DFT results

rVV10 run on hexagonal palladium monoselenide (No. 186) finished: E_form = -0.05 eV per atom
rev-vdW-DF2 run on ZrSn3TeS7 (Pm) finished: E_form = -0.71 eV per atom
DFT (PBEsol) run on cubic Bi3Rh4Ti4As (No. 215) finished: E_form = -0.60 eV per atom
HSE06 hybrid DFT run on trigonal Al2Ag2MgCa (No. 164) (remark: doubtful: it includes the strain energy of another functional's geometry) finished: E_form = -0.21 eV per atom
HSE06 hybrid DFT run on tetragonal nickel(II) niobate (No. 136) finished: E_form = -2.54 eV per atom
rVV10 run on Si6H18F2N2Pd (C2/m) finished: E_form = -0.24 eV per atom
SevenNet-l3i5 (machine-learned potential) run on hexagonal VLiTe2 (No. 187) finished: E_form = -0.45 eV per atom
DFT (PBEsol) run on Y5Ti3N8 (I4/mmm), C2/m order with 58% unlike pairs finished: E_form = -1.68 eV per atom
HSE06 hybrid DFT run on AgCuAlInTe4 (I-4) finished: E_form = -0.45 eV per atom
SevenNet-l3i5+D3(BJ) (machine-learned potential) run on triclinic C22H24Te4 (No. 2) finished: E_form = 0.02 eV per atom
DFT (PBEsol) run on NaClF (I4/mmm) finished: E_form = -1.78 eV per atom
HSE06 hybrid DFT run on BaZn2 (C2/c) (remark: doubtful: it includes the strain energy of another functional's geometry) finished: E_form = -0.16 eV per atom